| Crystal | Space group | Method | Magnetic moment per atom [μB per atom] |
|---|---|---|---|
| Cu8Ge2S9 | I-4m2 | r²SCAN | 0.00 |